Computed values

compound & space group & case & theory & remark & result \\
\hline
rs-Al0.67Sc0.33N with 2.08 cation% Zn and 2.08 cation% Hf & - & 0 GPa, Al30Sc16HfZnN48 quasirandom supercell, single configuration & HSE06 on r²SCAN+rVV10 geometries & not checked against measurements & ΔEv relative to wurtzite (anion alignment) 0.81 eV; lowest unoccupied level relative to that of the wurtzite phase, aligned at the anions -1.08 eV \\
amorphous oxide of In and Zn in the atomic ratio 1:1 & - & metal with a share of the trapped electrons at an O vacancy holding one H (charge -1; with two electrons trapped on metals) & HSE06 on r²SCAN geometries & such values missed their lab check, which had only other elements; a learned potential made the glass; most sites may ionize in a larger cell; some sites aren't minima in HSE06; most sites are probably less stable than at charge +1 & mean magnitude of the ¹¹⁵In quadrupolar coupling constant C_Q over 20 sites where that atom is In 282 MHz; ¹¹⁵In nuclear quadrupole coupling constant C_Q (absolute value, minimum over 20 indium sites) 60 MHz; magnitude of the ¹¹⁵In NQCC C_Q, highest of 20 In-occupied sites 552 MHz; 1σ width of the distribution of indium-115 quadrupolar coupling (C_Q) magnitudes over 20 In sites 125 MHz; site-averaged magnitude of C_Q for ¹¹⁵In coordinated to 4 O (10 sites) 275 MHz; site-averaged magnitude of C_Q for ¹¹⁵In coordinated to 5 O (4 sites) 184 MHz \\
the gas-phase addition CrO2Cl2 + NH3 → Cr(NH2O)(OH)Cl2 & - & - & ωB97X-D3(BJ) & - & relative entropy of the step-2-of-2 transition state with respect to the separated reactants at 298 K and 1 bar, triplet pathway -138.4 J/(mol K); zero-point energy correction to the transition-state enthalpy of step 2 of 2 relative to separated reactants, triplet pathway 2.6 kJ mol⁻¹ \\
monoclinic HfO2(001) on amorphous SiO2 & - & O vacancy (charge +2; 3.5 Å into the monoclinic HfO2 from the interface; nearest its centre are O at 0.4 Å, Hf at 2.0 Å and Hf at 2.1 Å) in a stack & PBEsol on HSE06 geometries & atoms' shifts narrowly missed their lab check; one small model of the interface; atoms move off their sites; the defect has rebonded away from its first site & initial-state shift in the 1s binding energy of one oxygen atom caused by the defect centered 0.4 Å away 1.19 eV; initial-state shift in the 4f binding energy of one hafnium atom caused by the defect centered 2.0 Å away 0.62 eV; initial-state Hf 4f core-level shift (CLS) in binding energy due to the defect for a single atom at 2.1 Å from its centre (lower in value of 2 inequivalent sites there) 0.52 eV; change in Hf 4f binding energy on introducing the defect (initial-state model, single atom, higher in value of 2 kinds of site 2.1 Å from the defect centre) 1.41 eV; defect-induced O 1s core-level binding energy shift (initial-state approximation, single atom at 2.6 Å from the defect centre, 3rd highest in value of 3 groups there) 0.45 eV; initial-state ΔBE(O 1s) due to the defect (single atom, 2nd highest ΔBE of 3 site types 2.6 Å from defect center) 0.54 eV \\
Ag & Fm-3m & P on Ag's site at the coherent twin boundary on (111) & RPBE on rescaled r²SCAN geometries (VASP) & not checked against measurements & E_seg at the site nearest the fault plane, negative for binding -0.015 eV \\
bilayer of α-In2Se3-type Ga2Te3 (fourfold side up) on α-In2Se3-type Ga2Te3 (fourfold side down) in AbBcA CaBbC stacking & - & atomic planes listed from the bottom, A/B/C for anions and a/b/c for cations & rev-vdW-DF2 & not checked against measurements; rough, as the gap is nearly or fully closed; a layer's own planes slip at some shifts, so it may keep its form only by symmetry; sensitive to the choice of valence shells & d_int (distance between the layers' facing atomic planes) 3.159 Å \\
corundum (aluminum oxide) & - & magnesium-magnesium pair (Mg_Al–Mg_Al), charge +1, spin 3/2, about C1 symmetry, nucleus: O with 2 Al at 1.83 to 1.97 Å and 2 Mg at 1.99 to 2.28 Å, with the most spin, mean of 2 alike & HSE06 & the ground state is unsure & ¹⁷O principal hyperfine coupling constant (smallest in magnitude) 21.9 MHz; ¹⁷O principal hyperfine coupling constant (middle by magnitude) 22.5 MHz; largest-magnitude principal value of the ¹⁷O hyperfine tensor -87.1 MHz; core-polarization contribution to the ¹⁷O isotropic hyperfine coupling constant 30.7 MHz \\
cobalt disilicide (CoSi2) & - & open ledge with line direction [11-2] on the (111)-oriented surface, fluorite structure, unreconstructed, full Si-Co-Si trilayer termination, single-layer step on vicinal (597), terrace width 13.2 Å, most stable edge in PBEsol at midpoint chemical potentials, lowest-coordinated edge atom 5-fold Si, 1 excess Si per period relative to bulk and terraces & PBEsol & rough, as it depends on the slab's thickness; such dipoles came out smaller than the few measured ones & electric dipole moment of one repeat length of step (positive for work function change ΔΦ < 0) 0.259 D \\
HF-mediated scission, with H3O⁺ present, of the Ge-Ge σ bond in GeH(GeH3)2-GeH3 in water (cluster model of germanium) & - & +3 explicit H2O, [etchant] = 1 mol/L, preassociated, dissociative & PBE0-D3(BJ)/SMD//B3LYP-D4 & this method missed its lab check & Gibbs energy of the first transition state relative to the separated reactants (Ge-Ge breaks and 2 H transfers, 25 °C) 170.5 kJ/mol; Gibbs free energy of the intermediate (bond cleaved, nothing in its place) relative to the separated reactants at 25 °C 132.7 kJ mol⁻¹; ΔGPC relative to isolated reactants (T = 25 °C) 48.0 kJ mol⁻¹ \\
In-Ga-Zn oxide (amorphous, 2:1:2 metal atomic ratio) & - & In atom (bonded to 6 O; 3.74 Å from the defect) at interstitial H (charge -1; as a hydroxyl; nearest metals In at 2.6 Å, Zn at 2.6 Å, Zn at 2.6 Å, In at 2.7 Å and In at 2.8 Å) & LAK on r²SCAN geometries & such values missed their lab check, which had only other elements; a learned potential made the glass; it may ionize in a larger cell; metals trap two of the electrons, and in HSE06 such forms are almost never as stable as charge +1 & ¹¹⁵In quadrupolar coupling constant C_Q -112 MHz \\
In-Ga-Zn oxide (amorphous, 3:2:1 metal atomic ratio) & - & O atom (bonded to 1 In and 2 Ga; 1.69 Å from the defect) at interstitial H (charge +1; as a hydroxyl; nearest metals Ga at 2.5 Å, In at 2.6 Å, Ga at 2.6 Å, In at 2.7 Å and In at 2.8 Å) & HSE06 on r²SCAN geometries & such values missed their lab check; a learned potential made the glass & nuclear quadrupole coupling constant C_Q of ¹⁷O 4.10 MHz \\
cubic zinc blende AlN with As replacing 2.08% of the anions & - & Al48N47As supercell, zero stress & r²SCAN+rVV10 & the same calculation in HSE06 missed its lab check & theoretical band gap (counting any defect levels) 2.68 eV \\
cubic trinickel silicide (Ni3Si) & Pm-3m, #221 & Cu3Au-type (L1_2), tensile loading in the [100] direction, zero transverse and shear stresses & r2SCAN & run without spin, though a magnetic state lies lower at the highest stress; past the first instability in r2SCAN & true stress at 5% elongation 12.2 GPa; true stress at 7.5% elongation 18.0 GPa; true stress at 10% elongation 23.9 GPa; true stress at 12.5% elongation 28.9 GPa; true stress at 15% elongation 33.0 GPa; true stress at 17.5% elongation 36.8 GPa \\
low quartz (silica) & - & vacancy-fluorine pair (Vac_O–F_O), total spin moment of 1 μB in the 0 charge state and 0 μB in the -1 charge state, with a metastable structure in the -1 charge state & HSE06 & such barriers missed their lab check, and real ones can be far lower & classical thermal barrier for electron capture from the 1D configuration-coordinate model, starting charge state 0 0.01 eV; Marcus barrier for electron capture in charge state 0 0.01 eV \\
amorphous oxide of In and Zn in the atomic ratio 5:1 & - & O atom (bonded to 4 In; to 3 In without the defect; 3.26 Å from the defect) at an O vacancy (charge +2; the missing O was bonded to 3 In and 1 Zn; nearest metals Zn at 2.1 Å, In at 2.4 Å, In at 2.5 Å, In at 2.6 Å and In at 3.1 Å) & LAK on r²SCAN geometries & such values missed their lab check; a learned potential made the glass & nuclear quadrupole coupling constant C_Q of ¹⁷O 2.89 MHz \\
mono-F-terminated Si(100)-(2×1) (one F bonded to each dimer atom) & - & etch step (*Ge)2(*GeF)SiF + F(g) → (*Ge)(*GeF)SiF2 + *Ge• (F• breaking the Si-Ge back bond, from the Si side; Ge in place of three of the site's Si neighbours), surface unit cell of 1.18 nm² & RPBE//r²SCAN+rVV10 & not checked against measurements; its electronic state is in doubt & energy of reaction, separated reactants to product -3.57 eV \\
reaction H2* → 2 H* on Si-terminated PtSi(011) (axes b < a < c) precovered with 6.3 Cl per nm² & - & 1.58 nm² surface supercell & RPBE//rev-vdW-DF2 & not checked against measurements; the surface itself rearranges & ΔEr (each adsorbed species calculated separately) 0.22 eV \\
cubic Mg1 Se4 Zn3 & P-43m, #215 & arsenic replacing selenium (As_Se), alloy with ordered site occupancies & DD-RSH-CAM & - & nearest-neighbour As–Se distance, charge state +5 2.41 Å; off-center displacement of As (charge state +5) 2.02 Å; nearest-neighbour As–Se distance, charge state +3 2.41 Å; off-center displacement of As (charge state +3) 1.49 Å; nearest-neighbour As–Se distance, charge state +2 2.40 Å; off-center displacement of As (charge state +2) 1.04 Å \\
zircon-type ZrSiO4 & - & palladium in an interstitial position (Pd_i) & HSE06 & a lower state may be missing; less sure for a partly filled d or f shell; a charge may not be stable; the carriers may be the host's own; the host's gap may be too narrow; this method missed its lab check & (2-/3-) CTL above the VBM 6.45 eV; (2-/3-) CTL below the CBM 0.00 eV \\
HfZrO4 & Pc & Sr on Hf's site next to W on Hf's site, polar orthorhombic phase, Hf and Zr in alternate (001) planes, charge +1, spin 1/2, about C1 symmetry, nucleus: W with 7 O at 1.77 to 2.30 Å, part of the defect, 3.77 Å from the atom with the most spin & DD-PBE0 on HSE06 geometries & this charge is never the stable one & net spin within the atom's Voronoi cell -0.001 electrons \\
rhombohedral indium gallium zinc oxide (ZnInGaO4) & R3m, #160 & strontium replacing indium (Sr_In), ordered cell, defect charge -1 & HSE06 & its small supercell probably lowers the symmetry & interatomic separation r(Sr-O) for the 6 O atoms closest to Sr 2.41 Å; Sr–O bond-stretching stiffness for each of the 6 O atoms closest to Sr 3.5 eV/Å² \\
orthorhombic titanium monosilicide (TiSi) & Pnma, #62 & beryllium replacing titanium (Be_Ti), chemical potentials bounded by the elemental phases or spontaneous vacancy formation, competing compounds not considered & RPBE on r²SCAN geometries & not checked against measurements & Be impurity formation energy in the Ti-rich limit, referenced to bulk Be 3.15 eV; Be impurity formation energy in the Si-rich limit, referenced to bulk Be 1.67 eV \\
interstitial H near the interface of Si3N4 on the polar faces of GaN & - & 1.0 Å into the amorphous Si3N4 from interface 1, the Ga face, (0001), of GaN against Si3N4, bonded to 1 N at charge +1, bonded to 1 Si at charge -1 & HISS & one site in one model; the defect moves or rebonds away from this site; the same calculation in HSE06 missed its lab check & effective electron correlation energy, U_eff, of the defect in charge state 0 -3.27 eV \\
the gas-phase addition Mo((CH3)3CN)2Cl2 + N2H4 → Mo((CH3)3CNH)((CH3)3CN)(NH2NH)Cl2 & - & - & ωB97X-D3(BJ) & - & q_Hirshfeld(Mo) in the product 0.71 e \\
C2H4 adsorbed on fluorinated rutile SnO2(110) with 4.7 terminal and 4.7 bridging F per nm² & - & associative (non-dissociative) adsorption at 0.78 nm⁻² & r²SCAN+rVV10 & - & net Bader charge of the adsorbate 0.15 e; ΔE_vac on adsorption -0.44 eV \\
monoclinic HfO2(-111) ALD starting surface with 2.3 terminal hydroxyls and 2.3 bridging hydroxyls (OH) per nm² & - & reaction O-H* + VO(OiPr)3 → O-VO(OiPr)2* + iPrOH (first ligand exchange), surface cell area 1.31 nm² & r²SCAN+rVV10 & not checked against measurements & ΔE_ads before reaction (negative if bound) -2.72 eV; reaction energy with both reactants and products at infinite separation -2.46 eV; reaction energy to the adsorbed product state, referenced to the separated reactants, before desorption -2.25 eV \\
β-gallium(III) oxide & - & potassium replacing gallium (K_Ga), charge +2, spin 2, on the Ga site with 4 O at a mean 1.84 Å, about C1 symmetry, nucleus: Ga with 6 O at 1.87 to 2.10 Å, 5.03 Å from the atom with the most spin & PBEsol on HSE06 geometries & a lower, rearranged state exists; the ground state is unsure & ⁶⁹Ga quadrupole coupling constant -24.8 MHz; net spin within the atom's Voronoi cell -0.007 electrons \\
amorphous oxide of In and Zn in the atomic ratio 1:5 & - & O atom (neighbours Zn at 1.88 Å (which has 4 O), Zn at 1.99 Å (5 O), Zn at 2.03 Å (5 O), Zn at 2.13 Å (5 O)), pristine structure from quench run 4, 1 eV line broadening, absolute energy scale set by the measured peak of ZnO & r²SCAN with a full core hole & not checked against measurements; a learned potential made the glass & O K-edge XANES peak height (absolute cross section, peak 1 of 3) 0.91 Mb; X-ray absorption cross-section σ at the 2nd of 3 O K-edge peaks 0.69 Mb; photoabsorption cross-section σ at the 3rd of 3 O K-edge peaks 0.69 Mb \\
Si–Si bond cleavage by water in the Si cluster model SiH2(SiH3)-SiH3 in the aqueous phase & - & no further explicit solvent waters, etchant at 1 M, direct pathway, no adduct & ωB97M-V/SMD//B3LYP-D4 & this method missed its lab check & Gibbs free energy of activation ΔG‡ at 25 °C for the greatest climb from the reactants or any previously reached minimum 176.2 kJ mol⁻¹; log10 of the per-bond transition state theory rate in s⁻¹ at 25 °C in pure H2O -18.1 \\
H interstitial in amorphous Sn-Zn-O (Sn:Zn = 1:1) & - & structure 2, 155 atoms per cell, EF = EC, μ = ½E(H2) & HISS & a learned potential made the glass; not checked against measurements; includes a lasting rearrangement of the glass & energy of formation at the most favourable site as a hydroxyl group with two neighbouring trapped electrons (charge -1) -0.49 eV \\
monoclinic zirconium dioxide & - & titanium-silicon pair (Ti_Zr–Si_Zr), charge +1, spin 1/2, about C1 symmetry, nucleus: Zr with 7 O at 2.04 to 2.27 Å, 2.24 Å from the atom with the most spin & PBEsol on HSE06 geometries & a lower, rearranged state exists; the isotropic part lacks core polarization & ⁹¹Zr dipolar hyperfine term T (A∥ = a_iso + 2T) 0.23 MHz \\
Cl on O's site in amorphous In-Ga oxide (In:Ga = 2:1) & - & mean over sites & HISS & a learned potential made the glass; not checked against measurements; only 4 of 8 sites gave a value; the sites that gave a value needn't be typical; some of the neutral vacancies are shallow in r2SCAN, and may ionise in a larger cell & Fermi level, counted upwards from the conduction band minimum, at which the ion takes two electrons and parts into a neutral O vacancy and a distant ion (charge +1) 0.44 eV \\